According to HSE06 on r2SCAN geometries, an O atom (bonded to 1 In and 2 Ga; 2.56 Å from the defect) at an O vacancy holding one H (charge +1; as H on metal; the missing O was bonded to 3 In and 1 Ga; nearest metals In at 2.2 Å, Ga at 2.3 Å, In at 2.3 Å, In at 2.7 Å and Ga at 3.6 Å) in InGaZnO<sub>4</sub> in the amorphous state (remark: such values missed their lab check; a learned potential made the glass) has a ¹⁷O QCC (C_Q) of 5.43 MHz.